Crystal	Space group	System	Method	Remark	Result
Au4Hg3	Immm, #71	-	DFT (r2SCAN)	-	density of states within about 0.2 eV of the Fermi level 0.291 states/eV per atom
Hf3Pb	Cmcm	-	SevenNet-0 (machine-learned potential)	doubtful; without LO-TO splitting	highest zone-center phonon 112 cm⁻¹
C2H6Br5SeTa	Cmc21, #36	-0.8% (100) biaxial strain	r²SCAN+rVV10	-	calculated smallest direct gap 2.217 eV
PtCoNi14	Amm2, #38	-	DFT-PBEsol	-	volume 11 Å³ per atom
Co2CuAl3	P4/mmm, #123	+0.75% (100) biaxial strain	r²SCAN+rVV10	-	density of states within about 0.2 eV of the Fermi level 0.372 states/eV per atom; energy relative to the unstrained cell 1.202 meV/atom; mean in-plane stress, positive in tension 2.199 GPa
Ba3Ti2O7	Imm2, #44	-3% (010) biaxial strain	SG4	-	volume 13 Å³ per atom
Pd3S	Cmcm, #63	uniaxially strained by +3% along [100], zero transverse strain	DFT (r2SCAN)	-	mean distance to the nearest neighbour 2.328 Å; shortest distance from S to its first shell of neighbours 2.304 Å; longest distance from S to its first shell of neighbours 2.460 Å
YNiO2	P4/mmm, #123	keeping the LaNiO2 lattice	mBEEF	doubtful	largest spin moment on one atom 0.996 μB
In2BPAs2	Pm, #6	-	DFT (r2SCAN)	-	formation energy 0.0 eV per atom
C4H6N4O3S2	P-1, #2	-	N12	doubtful	hole mass (harmonic mean over directions) 6.950 m_e
C6Br4O6Ru2	C2/m	at 4 GPa	HSE06+D3	-	lattice constant a 10.01 Å; lattice constant b 7.041 Å; lattice constant c 8.910 Å; density 3.818 g/cm³; mean distance to the nearest neighbour 1.528 Å; shortest distance from Br to its first shell of neighbours 2.529 Å
Tl2RuCl2Br4	C2/m, #12	-	DFT-PBEsol	-	formation energy -0.7 eV per atom
CsCuAs	C2/m, #12	-1.5% (100) biaxial strain	DFT (LDA)	-	density of states within about 0.2 eV of the Fermi level 0.702 states/eV per atom
Li2CaNb2O7	I4/mmm, #139	-	SCAN	-	calculated smallest direct gap 2.302 eV
Fe4Rh5Zn	P4/mmm, #123	-	DFT-PBEsol	-	reflectance at 589 nm 64.83 %; refractive index at 589 nm 3.731; extinction coefficient at 589 nm 4.478; refractive index at 193 nm 1.260; extinction coefficient at 193 nm 1.942
Mn4As3	C2/m	-	DFT (r2SCAN)	not the ground state; doubtful	formation energy -0.4 eV per atom
ZnAl2O4 spinel	Fd-3m	+3.6% biaxial strain in the (111) plane, other dimensions held	DFT (r2SCAN)	-	calculated smallest direct gap 4.033 eV
In2Ga4SeS5	Cm	+1.8% shear strain between [010] and [100]	rev-vdW-DF2	-	hole mass (harmonic mean over directions) 0.288 m_e; energy relative to the unstrained cell 0.384 meV/atom; shear stress 0.283 GPa
C4H8N10O8	P-1, #2	+1.6% (010) biaxial strain	DFT (LDA)	doubtful	electron effective mass 4.49 electron masses
MoMnFeZn	F-43m, #216	-	vdW-DF2	-	orbital moment of the most magnetic element 0.019 μB
ordered Cd0.25Hg0.5Zn0.25S	C2, #5	-	hybrid DFT (HSE06)	-	density 6.056 g/cm³; mean distance to the nearest neighbour 2.435 Å
CuAlSTe	I212121, #24	-	DFT (LDA)	doubtful: it includes the strain energy of another functional's geometry	formation energy -0.6 eV per atom
AsS2	C2/m, #12	uniaxial [010] strain of +1%	vdW-DF-C09	-	calculated band gap 0.8 eV
NiAs-type PtBi	P63/mmc	-	DFT (r2SCAN)	-	density of states within about 0.2 eV of the Fermi level 0.452 states/eV per atom; mean Fermi velocity 9.239 10⁵ m/s; shear modulus (Hill average) 33.34 GPa; Young's modulus (Hill average) 91.45 GPa; elastic constant C11 154.1 GPa; elastic constant C12 103.9 GPa